Computed values

formula; space group; system; theory; remark; result
NaSnS₂; R-3m; r2SCAN structure; LAK; the lattice has imaginary phonons at 295 K in one or more functionals; "ballistic conductance per area (across the (0001) plane) 0.250 ×10¹⁵ S/m²; ballistic conductance per area (across the (10-10) plane) 0.405 ×10¹⁵ S/m²; ballistic conductance per area (across the (11-20) plane) 0.409 ×10¹⁵ S/m²; ballistic conductance per area (across the (10-11) plane) 0.399 ×10¹⁵ S/m²"
Ru-for-Ni substitution at the (110) twin interface in MnP-type NiSi; -; one solute atom per 0.68 nm²; PBEsol; not checked against measurements; segregation energy from a substitutional site in bulk NiSi (negative if bound) (most stable site) -0.13 eV
4H-SiC; -; tin substitutional on silicon (SnSi), 4H polytype, hexagonal (h) Si site, neutral, 1e20 defects/cm³, averaged over directions; HSE06 (partly with r²SCAN force constants) + T-matrix and Boltzmann transport; "the same calculation in r2SCAN missed its lab check; from a small supercell, whose images affect the defect strongly"; "lattice thermal conductivity at 300 K (free paths limited by boundaries to 20 nm) 26.5 W/(m K); lattice thermal conductivity at 300 K (free paths limited by boundaries to 100 nm) 56.8 W/(m K); lattice thermal conductivity at 300 K (free paths limited by boundaries to 1000 nm) 91.8 W/(m K)"
reaction Ni(dmap)2* → Ni(CH3N(CH2)CH2CH(CH3)O)(dmap)* + H* on Ni(111); -; dmap: 1-dimethylamino-2-propoxide; harmonic transition-state theory on r²SCAN+rVV10//rev-vdW-DF2; the same calculation in rev-vdW-DF2 missed its lab check on barriers; "log10 of the forward rate constant in s⁻¹ (200 °C) 4.8; log10 of the forward rate constant in s⁻¹ (300 °C) 6.2; log10 of the forward rate constant in s⁻¹ (400 °C) 7.2; log10 of the reaction probability per collision from the gas (300 °C) 0.0"
amorphous In-Ga-Zn oxide (In:Ga:Zn = 2:1:1); -; "O atom (bonded to 1 In, 1 Ga and 1 Zn; 3.74 Å from the defect) at interstitial H (charge +1; as a hydroxyl; nearest metals In at 2.6 Å, In at 2.7 Å, In at 2.7 Å, Zn at 2.8 Å and Ga at 3.2 Å)"; LAK on r²SCAN geometries; "such values missed their lab check; a learned potential made the glass"; quadrupole coupling C_Q of ¹⁷O 4.64 MHz
amorphous InGaZnO₄ quenched at 270 K/ps; -; In atom (bonded to 5 O at 2.04 to 2.38 Å), defect-free, quenched sample 5; LAK on r²SCAN geometries; "such values missed their lab check, which had only other elements; a learned potential made the glass"; quadrupole coupling C_Q of ¹¹⁵In 256 MHz
Nb; Im-3m; V solute–vacancy exchange jump into a neighboring Nb site, 2.86 Å jump with fractional vector 0.5, 0.5, 0.5; RPBE; "not checked against measurements; not relaxed in its magnetic state"; energy barrier 0.70 eV
cyclo[CCCHCHCH](ads) on TaSi₂(10-12), Si-terminated; -; -; rev-vdW-DF2; the surface itself rearranges; "shortest bond from adsorbate C to surface Si 1.87 Å; shortest bond from adsorbate C to surface Ta 2.29 Å; longest C-C bond length within the adsorbate 1.48 Å; C-H bond length within the adsorbate 1.09 Å"
adsorbate-free cubic-phase TaN(100) with structural distortion; -; Cl atom (bonded to Ta of the surface) of reacted SiMe3Cl (split into C3H9Si (on Ta) and Cl (on Ta)), coverage 0.65 per nm²; r²SCAN+rVV10; "the thin slab distorts; the surface is metastable, as it has a lower form; other products may be lower"; "bond length Cl-Ta (to the surface) 2.40 Å; height above the adsorbate-free surface's top heavy atom 1.9 Å"
zinc-blende-type Al₀.₈₃Sc₀.₁₇N alloyed with La at a cation fraction of 16.7%; -; stress-free, one quasi-random Al32Sc8La8N48 cell; LDA; not checked against measurements; lattice constant a 4.596 Å
fluorinated bixbyite In₂O₃(111) with 3.4 F/nm²; -; ligand transfer F* + SiHCl(CH3)2 → H* + SiFCl(CH3)2, which hands H to a top In atom (originally bonded to 3 O and 3 F), 1.78 nm² cell; transition-state theory on ωB97M-V//r²SCAN+rVV10; r2SCAN+rVV10 missed its lab check on barriers; "log10 of the rate of crossing the barrier in s⁻¹ (from the gas at 1 Torr, per free site, 150 °C) -5.6; log10 of the rate of crossing the barrier in s⁻¹ (from the gas at 1 Torr, per free site, 250 °C) -4.4; log10 of the rate of crossing the barrier in s⁻¹ (from the gas at 1 Torr, per free site, 350 °C) -3.6; log10 of the rate constant of crossing the barrier in s⁻¹ (from the adsorbed state, 150 °C) 1.0; log10 of the rate constant of crossing the barrier in s⁻¹ (from the adsorbed state, 250 °C) 3.2; log10 of the rate constant of crossing the barrier in s⁻¹ (from the adsorbed state, 350 °C) 4.6"
polar o-HfO₂ with 6.25% of the cations replaced by Nd and 1.56% of the O sites left vacant as compensation; -; stress-free, one quasi-random Hf30Nd2O63 cell, uniform polarization reversal with the polar and spacer layers swapping roles; r²SCAN+rVV10; "another path to the same state is lower; 4f levels left out"; "volume per cation site (at the transition state) 35.60 Å³; calculated band gap (at the transition state) 4.0 eV"
indium gallium oxide (amorphous, 1 In per 1 Ga); -; "O atom (bonded to 1 In and 2 Ga; 3.54 Å from the defect) at an O vacancy (charge 0; the missing O was bonded to 1 In and 2 Ga; nearest metals Ga at 1.6 Å, In at 2.2 Å, Ga at 3.1 Å, Ga at 3.7 Å and In at 3.8 Å)"; LAK on r²SCAN geometries; "such values missed their lab check; a learned potential made the glass"; quadrupole coupling C_Q of ¹⁷O 5.01 MHz
dissociative (e,2e) ionization of gas-phase Nb(OH)₃ to OH⁺ and neutral Nb(OH)₂; -; -; B2GP-PLYP-D3(BJ)//ωB97X-D3(BJ); "not checked against measurements; a ground state's spin is unsure"; thermochemical threshold energy at 0 K 17.46 eV
TiSi2; Cmcm; off-center N on Si's site, the 4c Si site whose nearest neighbor is Si at 2.51 Å; RPBE; not checked against measurements; "formation energy relative to that of N's most stable site (extreme Ti-rich limit, where a native defect costs no energy) 0.82 eV; formation energy relative to that of N's most stable site (extreme Si-rich limit, where a native defect costs no energy) 2.16 eV; formation energy relative to that of N's most stable site (chemical potentials midway between their two extremes) 0.82 eV"
near-interface oxygen vacancy in a-SiO₂/a-InGaZnO₄, structural model 2; -; 1.8 Å into the amorphous SiO2 from interface 1, total charge 0, reaction: Si-Si + NH3 → Si-NH2 + H-Si; HSE06; "one path at one site in one model; may include a change elsewhere in the stack; more than one step, with one saddle converged; not checked against measurements"; energy of the transition state relative to the neutral site alone and NH3 in the gas 0.66 eV
gas-phase reaction MoFCl5 → MoCl5 + F; -; -; a collision-limit estimate on r²SCAN-D4//PBE0-D3(BJ); not checked against measurements; "log10 of an upper bound on the high-pressure rate constant in s⁻¹ (200 °C) -17.5; log10 of an upper bound on the high-pressure rate constant in s⁻¹ (300 °C) -11.4; log10 of an upper bound on the high-pressure rate constant in s⁻¹ (400 °C) -7.1"
bare anatase TiO2(101); -; ordered monolayer of the sulfonic acid C6H6O3S (R-SO3H → RSO3* + H*, R = phenyl, H* on a surface anion), 2.58 molecules per nm², 1 per cell; rev-vdW-DF2; "this kind of calculation missed its lab check; such changes were mostly too negative"; change in work function on coating (the step in the vacuum level, with no band bending) -1.49 eV
isolated system of one neutral lithium atom and one neutral chromium atom; -; lowest electronic state found, head-on collision, by centre-of-mass energy; scalar-relativistic PBE0; not checked against measurements; "distance of closest approach (at 1000 eV) 0.2572 Å; distance of closest approach (at 3000 eV) 0.1443 Å"
acetic acid adsorbed on bare monoclinic HfO2(-111); -; coverage 0.76 per nm², intact; r²SCAN+rVV10; at best metastable, as a reacted form is lower in r2SCAN+rVV10; adsorption energy (negative if bound) -1.73 eV
gas-phase dissociative ionization e⁻ + HfCl2(OMe)2 → HfCl2(OMe)⁺ + OCH3 + 2 e⁻; -; -; ωB97M-V//ωB97X-D3(BJ); not checked against measurements; thermochemical threshold energy at 0 K 12.35 eV
α-cristobalite SiO₂(101) with single silanols (one OH per surface Si) at 4.9 per nm²; -; "reaction O-WF5* + H2O2 → O-WF4(OOH)* + HF (co-reactant's ligand exchange; following O-H* + WF6 → O-WF5* + HF; the grafted W is bonded to one O of the surface), 1.63 nm² cell"; transition-state theory on rev-vdW-DF2//r²SCAN+rVV10; "r2SCAN+rVV10 missed its lab check on barriers; a lower path may exist; the products lie above the transition state"; "log10 of the rate of crossing the barrier in s⁻¹ (from the gas at 1 Torr, per free site, 100 °C) -3.0; log10 of the rate of crossing the barrier in s⁻¹ (from the gas at 1 Torr, per free site, 200 °C) -2.5; log10 of the rate of crossing the barrier in s⁻¹ (from the gas at 1 Torr, per free site, 300 °C) -2.2; log10 of the rate of crossing the barrier in s⁻¹ (from the gas at 1 Torr, per free site, 400 °C) -2.0; log10 of the rate constant of crossing the barrier in s⁻¹ (from the adsorbed state, 100 °C) -0.2; log10 of the rate constant of crossing the barrier in s⁻¹ (from the adsorbed state, 200 °C) 2.0"
InGaZnO₄ in the R3m structure with 25% Sb occupancy of the In positions (dopant density 3.1×10²¹ cm⁻³); -; crystal with Ga and Zn in separate layers, periodic array of neutral dopants, at the undoped r2SCAN lattice, no spin-orbit coupling; HSE06 on r²SCAN geometries; not checked against measurements; "shift of the valence band edge on doping (aligned at the host's cores) -0.022 eV; spectral weight kept by the valence band edge 99 %; share of the valence band edge on Sb 0.1 %"
bare (111)-oriented copper surface; -; "surface Cu atom (bonded to 9 Cu, and to Cl of the adsorbate; 0.1 Å above the adsorbate-free surface's top heavy atom; one of 2 alike) beside intact adsorbed MoO2Cl2, coverage 1.14 per nm²"; PBEsol ΔSCF on r²SCAN+rVV10 geometries; "its lab check passed, but had no case like this; partly dissociated, with a bond stretched by over 18%; at best metastable, as a reacted form is lower"; "core-level Cu 2p3/2 binding energy (from the Fermi level, calibrated to one measured line) 932.55 eV; core-level Cu 2p3/2 binding-energy shift (relative to the substrate's own line) -0.26 eV"
wurtzite GaN with zirconium substituted on 18.8% of cation sites and a compensating cation-vacancy concentration of 6.25% of cation sites; -; stress-free, one quasi-random Ga36Zr9N48 cell; r²SCAN+rVV10; this method missed its lab check; "optical permittivity perpendicular to c 5.86; optical permittivity along c 6.03"
gaseous NBr; -; name: nitrogen monobromide; ωB97M-V//ωB97X-D3(BJ); -; change in the anion's energy on relaxing from the neutral's geometry (the anion is in loosely held pieces) -0.47 eV
YAl3N4; Cm; interstitial B, an ordered alloy; HSE06; "a lower state may be missing; the guest may have taken a host atom's site; the host's gap may be too narrow; this method missed its lab check"; "transition level above valence band (+3/+1) 2.58 eV; transition level below conduction band (+3/+1) 1.16 eV"
the gas-phase dissociative ionization e⁻ + TiCl2(OtBu) → TiCl2 + OtBu⁺ (rearranged) + 2 e⁻; -; -; r²SCAN-D4//ωB97X-D3(BJ); not checked against measurements; thermochemical threshold energy at 0 K 10.66 eV
a-Si₃N₄ with 4.3 NH₂/nm² and 4.3 NH/nm²; -; "tricarbonyl(trimethylenemethane)ruthenium adsorbed on a full inhibitor layer of butanal (bound by butanal → C4H8O*; 0.9 per nm²), 1.16 nm² cell"; r²SCAN+rVV10; "one patch of a glass that a learned potential made; the slab has a lower form"; "shortest distance from the molecule's C to the surface's H 2.40 Å; height of the precursor's Ru above the undisturbed layer's top heavy atom -1.6 Å; net Bader charge of the adsorbed molecule -0.01 e"
the second transition state in the aqueous cleavage of the Si-N bond of Si(OH)3-N(SiH3)2 (a cluster model of silicon nitride) by F⁻ with NH4⁺; -; "3 further explicit waters, etchant at 1 mol/L, its parts already together, associative path; at this point: H transfer"; B3LYP-D4/C-PCM; -; "Si-N distance (bond to the leaving group) 1.933 Å; magnitude of the imaginary frequency 1111 cm-1"
splitting of Al(CH₃)₂Cl₂* into Al(CH₃)Cl₂* + CH₃* on the mixed aluminum/scandium-terminated Al₃Sc(111) surface; -; -; harmonic transition-state theory on r²SCAN+rVV10//rev-vdW-DF2; "the same calculation in rev-vdW-DF2 missed its lab check on barriers; a lower path, on which other bonds change too, may exist; only an estimate, as no saddle converged"; "log10 of the forward rate constant in s⁻¹ (200 °C) 2.7; log10 of the forward rate constant in s⁻¹ (300 °C) 4.1; log10 of the forward rate constant in s⁻¹ (400 °C) 5.2; log10 of the backward rate constant in s⁻¹ (300 °C, per site at unit coverages) 1.5"
silicon (100) surface, initially bare with p(2×2) buckled dimers, with 8.5 × 10¹⁴ Cl atoms/cm² adsorbed; -; removal of one surface atom as SiCl4(g), 1.18 nm² cell; r²SCAN+rVV10; "not checked against measurements; a rebuilt layer, which a real surface needn't reach; an upper bound"; removal energy (at the easiest site found, with any ligands taken from the surface) 2.15 eV